Simulation summary

Co3Ag2Cu in P3m1, -0.8% biaxial strain in the (0001) plane | PBE | average DOS within approximately ±0.4 eV of the Fermi level: 0.799 states/eV per atom | spin polarization P close to the Fermi level: -59.01 % | largest local spin magnetic moment μ_spin: 1.732 Bohr magnetons | energy difference ΔE with respect to the unstrained lattice: 1.569 meV per atom | mean in-plane stress σ∥ (positive = tensile): -2.467 GPa
ordered ZrSe1.5Te0.5 in P-3m1 | r²SCAN+D3(BJ) | average DOS within approximately ±0.4 eV of the Fermi level: 0.142 states/eV per atom
NbW2MoSe8 in Pmm2, +0.75% biaxial strain in the (010) plane | PBE+D3(BJ) (remark: doubtful: the average over energy may be far from the value at the Fermi level itself, and can even change the other way) | average DOS within approximately ±0.4 eV of the Fermi level: 0.260 states/eV per atom
KLuAg8Sb4 in C2/m | r2SCAN | average DOS within approximately ±0.4 eV of the Fermi level: 0.168 states/eV per atom
HfV3Se8 in P1 | PBEsol | average DOS within approximately ±0.4 eV of the Fermi level: 0.508 states/eV per atom | spin polarization P close to the Fermi level: 75.20 % | largest local spin magnetic moment μ_spin: 1.241 Bohr magnetons
Ca2Co2O5 in Pbam | LDA | average DOS within approximately ±0.4 eV of the Fermi level: 0.676 states/eV per atom | spin polarization P close to the Fermi level: -63.76 % | largest local spin magnetic moment μ_spin: 1.681 Bohr magnetons
HfNi12Ga3 in P4/mmm, +1% biaxial strain in the (001) plane | PBE (remark: doubtful) | average DOS within approximately ±0.4 eV of the Fermi level: 0.772 states/eV per atom
Co3NiSi8 in Pm-3m, at 8 GPa | r2SCAN | average DOS within approximately ±0.4 eV of the Fermi level: 0.266 states/eV per atom